Calculated properties

Within DFT (LDA), ScInN2 in P4/mmm is found to have a formation energy of -1.1 eV per atom.
Within SevenNet-l3i5 (machine-learned potential), Ge8S3Se2Te3 in C2/m is found to have a formation energy of -0.1 eV per atom.